{"formula": "MgSrSi", "sg": "P4₂/mmc", "xc": "PBEsol", "electronic DOS in a window of about ±0.2 eV centered on the Fermi energy [states/eV per atom]": 0.243, "stiffness matrix element C11 [GPa]": 65.50, "stiffness matrix element C12 [GPa]": 32.46, "stiffness matrix element C13 [GPa]": 16.21, "stiffness matrix element C33 [GPa]": 67.90, "stiffness matrix element C44 [GPa]": -4.38}
{"formula": "Ta4Cr3", "sg": "I4/mmm", "xc": "HSE06", "electronic DOS in a window of about ±0.2 eV centered on the Fermi energy [states/eV per atom]": 0.922}
{"formula": "D022 Ni₃V", "xc": "LDA", "electronic DOS in a window of about ±0.2 eV centered on the Fermi energy [states/eV per atom]": 0.673, "⟨vF⟩ [10⁵ m/s]": 2.713}
{"formula": "Al₂Cu₂Ag", "sg": "P3m1", "xc": "r2SCAN", "electronic DOS in a window of about ±0.2 eV centered on the Fermi energy [states/eV per atom]": 0.234}
{"formula": "Ti₂N (dititanium nitride)", "sg": "P3̄m1", "case": "shear strain of +1.2% between the [112̄0] and [11̄00] directions", "xc": "PBEsol", "electronic DOS in a window of about ±0.2 eV centered on the Fermi energy [states/eV per atom]": 1.076, "⟨vF⟩ [10⁵ m/s]": 2.105, "energy difference ΔE with respect to the unstrained lattice [meV/atom]": 0.790, "τ [GPa]": 1.818}
{"formula": "AgLuYO₂", "sg": "I4mm", "xc": "r2SCAN", "electronic DOS in a window of about ±0.2 eV centered on the Fermi energy [states/eV per atom]": 0.170}
{"formula": "Nb₅C₂N₃", "sg": "P6̄m2", "xc": "LAK", "electronic DOS in a window of about ±0.2 eV centered on the Fermi energy [states/eV per atom]": 0.435}
{"formula": "InCu₂Mg₃", "sg": "P4/mmm", "case": "same cell size and shape as Mg₃Pd₂In", "xc": "PBEsol", "electronic DOS in a window of about ±0.2 eV centered on the Fermi energy [states/eV per atom]": 0.309, "directionally averaged bare plasma frequency [eV]": 7.794, "intraband plasma energy for polarisation parallel to the basal plane [eV]": 8.154, "intraband plasma energy for polarisation parallel to the c axis [eV]": 7.018, "mean ρ0 × λ over crystal directions [10⁻¹⁶ Ω m²]": 9.619, "bulk resistivity × MFP, basal plane [10⁻¹⁶ Ω m²]": 9.003}
{"formula": "Pb₃SnC₂Ge₂", "sg": "Pmm2", "case": "+1.6% (001) biaxial strain, out-of-plane dimension fixed", "xc": "r2SCAN", "electronic DOS in a window of about ±0.2 eV centered on the Fermi energy [states/eV per atom]": 0.267, "energy difference ΔE with respect to the unstrained lattice [meV/atom]": 5.342, "⟨σ∥⟩ (tension positive) [GPa]": 2.112}
{"formula": "Sb4GaP4As", "sg": "Imm2", "case": "on the lattice of In4GaP4As", "xc": "r2SCAN", "electronic DOS in a window of about ±0.2 eV centered on the Fermi energy [states/eV per atom]": 0.446}
{"formula": "CsCl-type HfRh", "xc": "AM05", "electronic DOS in a window of about ±0.2 eV centered on the Fermi energy [states/eV per atom]": 0.890, "⟨vF⟩ [10⁵ m/s]": 5.703}
{"formula": "AlSe", "sg": "P63/mmc", "xc": "r2SCAN", "electronic DOS in a window of about ±0.2 eV centered on the Fermi energy [states/eV per atom]": 0.379, "⟨vF⟩ [10⁵ m/s]": 5.511}
{"formula": "CuRh3", "sg": "I4/mmm", "xc": "optPBE-vdW", "electronic DOS in a window of about ±0.2 eV centered on the Fermi energy [states/eV per atom]": 1.249, "⟨vF⟩ [10⁵ m/s]": 3.021}
{"formula": "CuAl3", "sg": "P21/m", "case": "on the lattice of AgAl3", "xc": "LDA", "electronic DOS in a window of about ±0.2 eV centered on the Fermi energy [states/eV per atom]": 0.352}
{"formula": "In2GaAsBi2", "sg": "Imm2", "case": "on the lattice of In2GaAsSb2", "xc": "r2SCAN", "electronic DOS in a window of about ±0.2 eV centered on the Fermi energy [states/eV per atom]": 0.050}
{"formula": "ZnMoB₄", "sg": "Immm", "xc": "r2SCAN", "electronic DOS in a window of about ±0.2 eV centered on the Fermi energy [states/eV per atom]": 0.303, "directionally averaged bare plasma frequency [eV]": 4.117, "mean ρ0 × λ over crystal directions [10⁻¹⁶ Ω m²]": 13.43}